Computed values

Ga5Al3P8 (space group P3m1) was studied in DFT (r2SCAN), where its cell volume per atom equals 20.4 Å³/atom.
ordered Si$_{0.5}$Ge$_{0.5}$ (space group R$\bar{3}$m) was studied in WC, where its cell volume per atom equals 21.7 Å³/atom.
InGa3Te3S (space group P3m1) (+1% biaxial strain in the (0001) plane) was studied in PET-OMAD-S+D3(BJ) (machine-learned potential), where its cell volume per atom equals 27.5 Å³/atom.
Within GAM, TaLi$_3$Se$_2$Te$_2$ (space group Cmm2) is found to have a cell volume per atom of 35.5 Å³/atom.
SnHgAg$_2$S$_4$ (space group I$\bar{4}$2m) (uniaxially strained by +0.5% along [001]) was studied in DFT (r2SCAN), where its cell volume per atom equals 24.7 Å³/atom.
Within HSEsol, IrLaSiC (space group P4/nmm) is found to have a cell volume per atom of 16.9 Å³/atom.
RuMoCr (space group Imma) was studied in DFT (PBEsol), where its cell volume per atom equals 13.6 Å³/atom.
Within DFT (PBEsol), Pt$_3$Ti$_3$Ge$_2$C (space group I$\bar{4}$m2) is found to have a cell volume per atom of 16.2 Å³/atom.
Within DFT (PBEsol), In$_{12}$Mn (space group Im$\bar{3}$) is found to have a cell volume per atom of 24.0 Å³/atom.
Within DFT (PBEsol), RbZnP (space group P63/mmc) is found to have a cell volume per atom of 25.5 Å³/atom.
Zr$_4$CN$_3$ (space group P2/m) was studied in DFT (PBEsol), where its cell volume per atom equals 12.0 Å³/atom.
Within GAM, Al$_3$Ni$_2$Ti (space group P4/mmm) is found to have a cell volume per atom of 13.3 Å³/atom.